Computed values

| compound | symmetry | system | method | remark | result |
|---|---|---|---|---|---|
| InScSTe2 | - | atomically thin sheet, bilayer, 180° twist, S on top of In | PBE+D3(BJ) | doubtful | work function φ 4.60 eV |
| PbSb2Te4 | - | atomically thin sheet, bilayer, parallel stacking, Te above subsurface Te | HSEsol | - | calculated minimum direct energy gap 0.614 eV |
| TaS2 | - | sheet, two layers, turned 180°, S over a hollow | DFT (LDA) | - | DOS within ~0.2 eV of EF 0.723 states/eV per atom; binding energy per unit area between the two layers 0.289 J/m² |
| tin sulfide SnS2 | - | atomically thin sheet, parallel bilayer, S-on-Sn stacking | PBE+D3(BJ) | - | a 3.659 Å; mean NN distance 2.579 Å; distance between the outermost atomic planes 8.905 Å; centre-to-centre interlayer spacing 5.943 Å |
| indium sulfide In2S3 | - | atomically thin sheet, bilayer, 180° twist, S on top of In | PBE+D3(BJ) | - | binding energy per unit area between the two layers 0.329 J/m² |
| titanium germanide TiGe | F-43m | - | DFT-r2SCAN | doubtful: it includes the strain energy of another functional's geometry | formation energy per atom 0.35 eV atom⁻¹ |
| MoReS2Te2 | Cm | - | PBE+D3(BJ) | - | cell volume per atom 20.0 Å^3/atom |
| zirconium titanium niobium silicide ZrTiNb2Si4 | Pmmn | superlattice with a 2 + 2 repeat | DFT-PBE | - | calculated band gap 0.00 eV |
| platinum selenide PtSe2 | - | atomically thin sheet, bilayer, parallel stacking, Se above subsurface Se | r2SCAN+rVV10 | - | IP 5.05 eV |
| magnesium thallium indium hydride Mg2TlInH6 | P4/mmm | superlattice with a 1 + 1 repeat | MACE-MPA-0 (machine-learned potential) | - | bulk modulus K 39 GPa |
| ordered Zr0.5Ti0.5Ge | Pmn21 | - | DFT-r2SCAN | - | DOS within ~0.4 eV of EF 0.368 states/eV per atom |
| Pt2NiPdGe2Si2 | Pm | superlattice with a 1 + 1 repeat | DFT-PBEsol | - | mean interatomic distance between nickel and its 10 nearest neighbouring atoms 2.623 Å; mean interatomic distance between palladium and its 10 nearest neighbouring atoms 2.633 Å |